Computed values

- SnTi2SSe5 in P3m1: rVV10 mean density of states in a window of roughly ±0.2 eV centred on E_F 0.281 states/eV per atom, G_VRH 19.05 GPa, aggregate Young's modulus Y (VRH) 48.64 GPa, stiffness matrix element C11 105.3 GPa, stiffness matrix element C12 28.17 GPa, stiffness matrix element C13 15.88 GPa